DFT results

Crystal & Symmetry & Functional & Result \\
\hline
HfCu$_3$S$_4$ & Amm2, no. 38 & r2SCAN meta-GGA & mean Bader charge (Cu) 0.60 e; mean Bader charge (Hf) 2.20 e; mean Bader charge (S) -1.00 e \\
K$_2$GeBr$_4$ & Fdd2, no. 43 & r2SCAN+rVV10 & mean Bader charge (K) 0.85 e; mean Bader charge (Ge) 0.98 e; mean Bader charge (Br) -0.67 e \\
Mo$_3$W$_4$ & C2/m, no. 12 & r2SCAN meta-GGA & mean Bader charge (W) -0.08 e; mean Bader charge (Mo) 0.10 e \\
LaSr$_2$Te$_3$ & P$\bar{3}$m1, no. 164 & r2SCAN+rVV10 & mean Bader charge (Sr) 1.45 e; mean Bader charge (La) 1.57 e; mean Bader charge (Te) -1.49 e \\
ordered Sb$_2$Se$_{0.75}$S$_{2.25}$ & P$\bar{1}$, no. 2 & r2SCAN+rVV10 & mean Bader charge (Sb) 1.21 e; mean Bader charge (Se) -0.66 e; mean Bader charge (S) -0.86 e \\
CuY$_6$Se$_3$S$_2$ & C2/m, no. 12 & r2SCAN meta-GGA & mean Bader charge (Y) 1.71 e; mean Bader charge (Cu) -2.30 e; mean Bader charge (Se) -1.55 e; mean Bader charge (S) -1.66 e \\
La3Sc5 & Cmmm & r2SCAN meta-GGA & mean Bader charge (La) 0.04 e; mean Bader charge (Sc) -0.03 e \\
VRb$_2$Cl$_4$ & I4/mmm, no. 139 & r2SCAN+U+rVV10 & mean Bader charge (Rb) 0.87 e; mean Bader charge (V) 1.45 e; mean Bader charge (Cl) -0.80 e \\
Pt$_2$Rh$_8$Cr & C2/m, no. 12 & r2SCAN meta-GGA & mean Bader charge (Cr) 1.04 e; mean Bader charge (Rh) -0.06 e; mean Bader charge (Pt) -0.29 e \\
PbSe$_3$ & Pnma, no. 62 & r2SCAN+rVV10 & mean Bader charge (Pb) 0.98 e; mean Bader charge (Se) -0.33 e \\
Zr$_2$Hf$_3$CaN$_6$ & C2/m, no. 12 & r2SCAN meta-GGA & mean Bader charge (Ca) 1.38 e; mean Bader charge (Hf) 2.21 e; mean Bader charge (Zr) 1.86 e; mean Bader charge (N) -1.96 e \\
ZnEuCsO$_3$ & Cmcm, no. 63 & r2SCAN meta-GGA & mean Bader charge (Cs) 0.84 e; mean Bader charge (Eu) 2.00 e; mean Bader charge (Zn) 1.16 e; mean Bader charge (O) -1.33 e \\
FeTcF6 & P-1 & r2SCAN+U & mean Bader charge (Fe) 1.66 e; mean Bader charge (Tc) 2.45 e; mean Bader charge (F) -0.68 e \\
MoTiB & Cmcm, no. 63 & r2SCAN meta-GGA & mean Bader charge (Ti) 1.44 e; mean Bader charge (Mo) -0.31 e; mean Bader charge (B) -1.12 e \\
Y2Rh2Sb & Immm & r2SCAN meta-GGA & mean Bader charge (Y) 1.67 e; mean Bader charge (Rh) -1.33 e; mean Bader charge (Sb) -0.68 e \\
Al$_3$MgCa & I$\bar{4}$m2, no. 119 & r2SCAN meta-GGA & mean Bader charge (Ca) 1.37 e; mean Bader charge (Mg) 1.45 e; mean Bader charge (Al) -0.94 e \\
ordered Cs$_{0.5}$Rb$_{1.5}$KBi & P3m1, no. 156 & r2SCAN+rVV10 & mean Bader charge (Cs) 0.60 e; mean Bader charge (Rb) 0.67 e; mean Bader charge (K) 0.69 e; mean Bader charge (Bi) -1.99 e \\
Fr$_2$Se$_2$ & Immm, no. 71 & r2SCAN+rVV10 & mean Bader charge (Fr) 0.79 e; mean Bader charge (Se) -0.79 e \\
AgCu$_2$Zr$_2$ & P4/mbm, no. 127 & r2SCAN meta-GGA & mean Bader charge (Zr) 1.56 e; mean Bader charge (Cu) -1.15 e; mean Bader charge (Ag) -0.83 e \\
La2IrGe3 & P6/mmm & r2SCAN meta-GGA & mean Bader charge (La) 1.57 e; mean Bader charge (Ir) -1.34 e; mean Bader charge (Ge) -0.60 e \\
IrRhSi & F$\bar{4}$3m, no. 216 & r2SCAN meta-GGA & mean Bader charge (Rh) -0.46 e; mean Bader charge (Ir) -1.11 e; mean Bader charge (Si) 1.57 e \\
Sr3BiP & Pnma & r2SCAN+rVV10 & mean Bader charge (Sr) 1.39 e; mean Bader charge (Bi) -2.05 e; mean Bader charge (P) -2.12 e \\
GaK$_2$AsI$_6$ & R3, no. 146 & r2SCAN+rVV10 & mean Bader charge (K) 0.86 e; mean Bader charge (Ga) 0.60 e; mean Bader charge (As) 0.58 e; mean Bader charge (I) -0.49 e \\
Au$_6$BaSi$_2$ & P4/mmm, no. 123 & r2SCAN meta-GGA & mean Bader charge (Ba) 1.45 e; mean Bader charge (Au) -0.61 e; mean Bader charge (Si) 1.09 e \\